[r2SCAN] SrCu₂PF₈ (P1̄): density of states within about 0.4 eV of the Fermi energy = 0.309 states/eV per atom
[LDA] VSn2PtTe8 (P-3m1): density of states within about 0.4 eV of the Fermi energy = 0.621 states/eV per atom, spin polarisation in the vicinity of the Fermi level = 32.31 %, max. atomic spin moment ms = 1.570 Bohr magnetons